DFT results

LAK on r2SCAN geometries predicts that SnO2:Br (P42/mnm, 1.04% of O sites, [Br] = 5.7×10²⁰ cm⁻³) (periodic array of neutral dopants, at the undoped r2SCAN lattice, site symmetry mm2, no spin-orbit coupling) (remark: not checked against measurements; another form is close in energy, and other methods may prefer it) has a number of conduction electrons per impurity atom of 1.
HSE06 on r2SCAN geometries gives Se-substituted InN (P63mc, N-site dopant fraction 2.78%, dopant density 8.9×10²⁰ cm⁻³) (periodic array of neutral dopants, at the undoped r2SCAN lattice, no spin-orbit coupling) (remark: not checked against measurements) a number of conduction electrons per impurity atom of 1 and a calculated undoped band-gap energy E_g0 of 0.660 eV.